[r2SCAN+SOC] trigonal lithium hexafluorohafnate (P-31m), at 6 GPa: calculated band gap = 8.3 eV
[r²SCAN] orthorhombic PdCo2Ta (Pmmn): formation energy = -0.1 eV atom⁻¹
[MS0] monoclinic C2H6Hg2O6S2 (C2/c): effective mass of electrons = 0.65 m₀
[MACE-MPA-0 (machine-learned potential)] rhombohedral Cr6V7 (R-3m), +4.5% biaxial strain in the (0001) plane, other dimensions held: ΔE vs. the undeformed cell = 57.09 meV atom⁻¹, average in-plane stress (tensile positive) = 13.95 GPa
[r²SCAN] MgAg2GeTe4 (I-42m): calculated band gap = 0.3 eV
[GW (G0W0 from r2SCAN)] monoclinic CdCuTlS2 (P2/c): calculated band gap = 1.9 eV
[PBEsol+DMFT] tetragonal Ni3CoFe4 (P4/mmm): largest lasting magnetic moment of any d shell in the paramagnetic regime = 2.068 Bohr magnetons, highest instantaneous on-site magnetic moment of the d electrons = 2.494 Bohr magnetons
[HSEsol] tetragonal Mo5Ge3 (I4/mcm), -0.75% uniaxial strain along [110]: average DOS within approximately ±0.4 eV of the Fermi level = 0.498 states/eV per atom
[HSE] rhombohedral MoNiO3 (R-3) (remark: doubtful: it includes the strain energy of another functional's geometry): formation energy = -1.6 eV atom⁻¹
[GGA-PBEsol] monoclinic Al4GaInSc6N12 (Cm): directionally averaged hole effective mass (harmonic mean) = 0.944 m₀
[GLLB-SC] triclinic C12H14Cl4N4O2Pt (P-1), at 3 GPa: calculated band gap = 3.2 eV
[MACE-MPA-0+D3(BJ) (machine-learned potential)] rhombohedral ordered CdAl0.5In1.5O4 (R-3m): formation energy = -1.9 eV atom⁻¹
[MACE-MPA-0 (machine-learned potential)] cubic CrV6Ge (Pm-3): frequency of the lowest Γ-point optical mode (negative values denote imaginary frequencies) = 113.9 1/cm
[GGA-PBEsol] tetragonal CaCu2SiTe4 (I-42m): directionally averaged hole effective mass (harmonic mean) = 0.477 m₀
[HSE] orthorhombic AlMnB (Cmmm): formation energy = 0.1 eV atom⁻¹
[HSE] orthorhombic MoAsP (Pca2_1), +2% biaxial strain in the (001) plane: calculated band gap = 0.0 eV